Calculations on an O atom (bonded to 2 In, 1 Ga and 1 Zn; 3.60 Å from the defect) at interstitial H (charge +1; as a hydroxyl; nearest metals Zn at 2.5 Å, Ga at 2.6 Å, Zn at 2.6 Å, In at 2.6 Å and In at 2.8 Å) in InGaZnO4 (amorphous, low density, 4.75 g/cm³) with r2SCAN (remark: not checked against measurements; a learned potential made the glass; without the cell's charged background, about 0.2 eV higher per unit of positive charge; with the core hole its sign may differ) yield an initial-state contribution to the O 1s binding energy shift from the average over O atoms in the defect-free film of 0.31 eV and a ΔE_B(O 1s, initial state) with respect to the same site in the defect-free cell of 0.35 eV.